We ran r²SCAN on TaSiC2 (space group P6_3mc, hexagonal) (remark: doubtful: it includes the strain energy of another functional's geometry) and found that its ΔE_f is -0.01 eV/atom.